Compound; Space group; Method; Shear modulus [GPa]; Young's modulus [GPa]
tetragonal intermetallic MnPd6Tl; I4mm; DFT-r2SCAN; 44; 120